Calculated properties

## Cl-covered Si(001)-2×1 with rebonded SB steps, reaction GeH4(g) + Cl* → GeH3* + HCl(g) (exchange with a surface group; the two bonds swap partners) at a surface Si atom that is rebonded to a step, 4.73 nm² cell
HSE06-D3(BJ)//r2SCAN+rVV10 results
remark: not checked against measurements
activation energy with respect to the adsorbed reactant: 1.74 eV
ΔETS with reactants at infinite separation as reference: 1.42 eV
reverse reaction barrier relative to the adsorbed product state: 1.15 eV
overall energy barrier including desorption (largest rise from any state to a later one): 1.74 eV